PBEsol+D3(BJ) run on Cs2Tl2Br3Cl3 (Fmm2), +1.6% uniaxial strain along [010] finished: calculated min. direct gap = 1.319 eV